DFT results

Q: What does r²SCAN give for rhombohedral Sn2Mg2As3 (R3m) (remark: doubtful: it includes the strain energy of another functional's geometry)?
A: The E_form is -0.26 eV per atom.

Q: What does PBE+D3(BJ) give for As2SSeCl2 (P21/m)?
A: The E_form is -0.45 eV per atom.

Q: What does GGA-PBEsol give for ZrIrNi2Si4 (Pm)?
A: The E_form is -0.61 eV per atom.

Task: estimate the PET-MAD-S 1.6 (machine-learned potential) result for Si5C3Ge2 (C2).
Answer: E_form 0.14 eV per atom

Task: estimate the GGA-PBE result for monoclinic ordered PdGe0.5Si0.5 (P2_1/m) (remark: doubtful: it includes the strain energy of another functional's geometry).
Answer: E_form -0.48 eV per atom

Q: What does TPSS give for monoclinic ordered In0.2Ga0.4Al0.4P (Pm) (remark: doubtful: it includes the strain energy of another functional's geometry)?
A: The E_form is -0.44 eV per atom.

Q: What does PBE+D3(BJ) give for rhombohedral SnPbI4 (R-3m)?
A: The E_form is -0.88 eV per atom.

Q: What does MACE-MPA-0 (machine-learned potential) give for rhombohedral AgCuNa6O4 (R-3)?
A: The E_form is -1.11 eV per atom.

Q: What does r²SCAN give for TiWGe2Si2 (C2) (remark: doubtful: it includes the strain energy of another functional's geometry)?
A: The E_form is -0.20 eV per atom.

Q: What does MACE-MPA-0 (machine-learned potential) give for orthorhombic Ga3As2Sb (Imm2)?
A: The E_form is -0.27 eV per atom.

Q: What does r2SCAN+rVV10 give for a sheet of MoSeS (C2/m) (1 layer) (remark: doubtful: it includes the strain energy of another functional's geometry)?
A: The E_form is -0.84 eV per atom.

Q: What does PET-OMat-S (machine-learned potential) give for Ni2InSb (Pmn21)?
A: The E_form is -0.14 eV per atom.

Q: What does MACE-MPA-0 (machine-learned potential) give for a sheet of In2GaTe4 (P3m1) (1 layer) (remark: doubtful: it includes the strain energy of another functional's geometry)?
A: The E_form is -0.31 eV per atom.

Q: What does GGA-PBEsol give for trigonal Pb2SbAs3O12 (P312)?
A: The E_form is -1.34 eV per atom.

Task: estimate the PET-OMat-S (machine-learned potential) result for tetragonal Co8FeSe6S2 (I4/mmm).
Answer: E_form -0.27 eV per atom

Q: What does PET-OMat-S (machine-learned potential) give for cubic SnHf3C4 (P-43m)?
A: The E_form is -0.03 eV per atom.

Task: estimate the r²SCAN result for trigonal Al2W3TiC2 (P3m1).
Answer: E_form -0.27 eV per atom

As measured, MgTe (wurtzite (B4), P63mc) has a formation enthalpy of -1.08 eV/atom (298 K).
Task: estimate the PET-OMAD-S+D3(BJ) (machine-learned potential) result for cubic magnesium telluride (F-43m).
Answer: E_form -0.76 eV per atom

Task: estimate the MACE-MPA-0+D3(BJ) (machine-learned potential) result for tetragonal sodium tetraselenophosphate (P-42_1c).
Answer: E_form -0.81 eV per atom

Task: estimate the GGA-PBEsol result for monoclinic ordered In0.2Ga0.4Al0.4N (Cm).
Answer: E_form -0.81 eV per atom

Q: What does GGA-PBE give for orthorhombic ordered Ta0.5Nb0.5P (Imm2)?
A: The E_form is -1.01 eV per atom.

Task: estimate the GGA-PBEsol result for triclinic GaIn5As2P4 (P1).
Answer: E_form -0.22 eV per atom

Q: What does PET-OMat-S+D3(BJ) (machine-learned potential) give for In4AlGaSe3S3 (Cm)?
A: The E_form is -0.56 eV per atom.

Task: estimate the GGA-PBE result for monoclinic NiIrCoRuSi8 (P2/m).
Answer: E_form -0.41 eV per atom

Task: estimate the GGA-PBEsol result for trigonal ordered Sn0.25Ge0.75 (P-3m1).
Answer: E_form 0.05 eV per atom

Task: estimate the rSCAN result for monoclinic selenium monosulfide (C2) (remark: doubtful: it includes the strain energy of another functional's geometry).
Answer: E_form 0.06 eV per atom

Task: estimate the PET-MAD-S 1.6 (machine-learned potential) result for rhombohedral Ga2NAs (R3m).
Answer: E_form -0.17 eV per atom

Q: What does SevenNet-l3i5 (machine-learned potential) give for monoclinic ordered Mg0.5Zn0.5SiN2 (P2_1)?
A: The E_form is -1.02 eV per atom.

Q: What does PET-OMAD-S (machine-learned potential) give for a nanosheet of rhombohedral GeSb2SeTe3 (R3m) (1 layer) (remark: doubtful: it includes the strain energy of another functional's geometry)?
A: The E_form is -0.11 eV per atom.

Measurements on TiO2 (phase not stated) find a formation enthalpy of -944.7 kJ/mol (298 K).
Task: estimate the MACE-MPA-0 (machine-learned potential) result for orthorhombic titanium(IV) oxide (Pnma) (remark: doubtful).
Answer: E_form -3.21 eV per atom

Q: What does PBE+D3(BJ) give for monoclinic PbGeSi4N8 (Pm) (remark: doubtful: it includes the strain energy of another functional's geometry)?
A: The E_form is -0.48 eV per atom.

Q: What does GGA-PBEsol give for BaGa4Sn (P3m1)?
A: The E_form is -0.32 eV per atom.